Compound; Case; Functional; Remark; Interatomic distance between bonded Ti and O atoms [Å]; Ti-N bond length (min) [Å]; max. Ti-N bond distance [Å]; Ti(surface)-O(adsorbate) bond distance [Å]
(111) face of TiN with a full O adlayer, one-third H-capped, occupying the positions of the missing next N layer; "surface Ti atom (bonded to 2 O and 3 N, and to O of the adsorbate; 1.1 Å below the adsorbate-free surface's top heavy atom; one of 3 alike) beside reacted OH (split into O (on Ti) and H2O (with OH from the slab, with no bond to the surface)), surface coverage 1.08 nm⁻²"; r2SCAN+rVV10; "an idealized termination; other products may be lower"; 1.96; 2.12; 2.14; 1.96